First-principles data

Calculations on F on O's site next to a vacancy of Y in cubic Y2O3 in Ia-3 (charge -1, spin 1/2, on the Y site with 6 O at a mean 2.28 Å, about C1 symmetry, nucleus: Y with 6 O at 2.11 to 2.40 Å, 2.4 Å from the atom with the most spin) with PBEsol on HSE06 geometries (remark: this charge is never the stable one; the isotropic part lacks core polarization) yield a ⁸⁹Y isotropic hyperfine coupling constant of 4.72 MHz and an axial component b of the ⁸⁹Y hyperfine tensor (where A∥ = a + 2b) of -1.00 MHz.
With HSE06, we obtain for the Y-Ta pair (YHf–TaHf) in ferroelectric orthorhombic HfO2 (charge -1, spin 1/2, about C1 symmetry, nucleus: Y with 7 O at 2.19 to 2.35 Å, part of the defect, 3.7 Å from the atom with the most spin) (remark: hardly checked against measurements for such a metal; the electron may be partly the host's own; the isotropic part lacks core polarization) a ⁸⁹Y isotropic hyperfine coupling constant of -0.18 MHz and an axial component b of the ⁸⁹Y hyperfine tensor (where A∥ = a + 2b) of -0.09 MHz.